First-principles data

According to HSE06 hybrid DFT, cobalt on a lattice site (Co_Ge) in Ge (germanium) (at the measured lattice, charge -1, spin 1, about C3v symmetry, nucleus: Ge with 4 Ge at 2.45 to 2.47 Å, 3.97 Å from the atom with the most spin, mean of 3 alike) (remark: sensitive to the k-mesh; the isotropic part lacks core polarization) has an isotropic ⁷³Ge hyperfine coupling a of -4.56 MHz and an axial ⁷³Ge hyperfine coupling b (A∥ = a + 2b) of 0.47 MHz.